First-principles data

According to RPBE ΔSCF on r²SCAN+rVV10 geometries, a Cl atom (in Cl4Mo; bonded to Mo, and to Al of the surface; one of 2 alike) of the adsorbed product of the step MoCl5 → MoCl4* + Cl* on clean Al(111) (coverage 0.91 × 10¹⁴ cm⁻²) (remark: not checked against measurements; the product may have lower forms) has a ΔBE(Cl 2p3/2) vs. Cl bonded to H in HCl(g) (adsorbate-free surface work function Φ added) of -4.48 eV.
According to r²SCAN ΔSCF on r²SCAN+rVV10 geometries, a Cl atom (bonded to Ta; Cl-Ta 2.32 Å) of intact adsorbed TaCl5 on pristine am-InGaZnO4 surface (coverage 0.86 × 10¹⁴ cm⁻²) (remark: not checked against measurements; one small patch, and a learned potential made the glass; partly dissociated, with a bond stretched by over 18%; a bond of the surface opens) has a Cl 2p3/2 core-level binding energy shift ΔEB referenced to Cl in the 2.27 Å Cl–Ta bond of the free TaCl5 molecule of -1.74 eV, an initial-state part of the Cl 2p3/2 shift (relative to Cl bonded to Ta in gaseous TaCl5, 2.27 Å from its heavy neighbour) of -0.82 eV and a final-state (screening) part of the Cl 2p3/2 shift (relative to Cl bonded to Ta in gaseous TaCl5, 2.27 Å from its heavy neighbour) of -0.92 eV.
At the PBEsol ΔSCF on r²SCAN+rVV10 geometries level, a Cl atom (in Cl3H3MoN2; bonded to Mo; accepting 2 H bonds from O) of the adsorbed product of the step O-MoCl4* + N2H4 → O-MoCl3(NHNH2)* + HCl (earlier: MoCl5 binds at O-H and loses Cl as HCl) on α-cristobalite SiO2 (101) with silanol number αOH = 4.9 nm⁻² (single silanols) (coverage 0.61 × 10¹⁴ cm⁻²) (remark: not checked against measurements; the product may have lower forms) shows a Cl 2p3/2 XPS chemical shift referenced to the Cl atom bonded to H in the free HCl molecule of -3.28 eV.
According to RPBE ΔSCF on r²SCAN+rVV10 geometries, a Cl atom (bonded to Si) of intact adsorbed SiCl4 on clean NiSi(010) (Pnma setting, b the shortest axis) (coverage 0.89 × 10¹⁴ cm⁻²) (remark: not checked against measurements; the thin slab distorts; the surface is metastable, as it has a lower form; at best metastable, as a reacted form is lower; a charge-transfer final state, so the main line may lie higher) has a ΔBE(Cl 2p3/2) vs. Cl bonded to Si in SiCl4(g) (adsorbate-free surface work function Φ added) of -2.55 eV.